Calculated properties

(101)-oriented α-cristobalite SiO2 with a single-silanol surface concentration of 4.9 × 10¹⁴ cm⁻², C atom (in C9H23HfN3; bonded to 3 H and N; C-N 1.46 Å) of the adsorbed product of the step O-Hf(NEtMe)3* + H → O-Hf(NEtMe)2(NMeCHMe)* + H2 (earlier: Hf(NEtMe)4 binds at O-H and loses NEtMe as HNEtMe), coverage 0.61 per nm²; r2SCAN on r2SCAN+rVV10 geometries (remark: the product may have lower forms); Bader charge of C (ground state): 0.32 e; Bader charge of C (with the core hole, counting its charge): -0.77 e; adsorbate's gain of Bader electrons with the core hole (which overstates the charge transfer): 0.10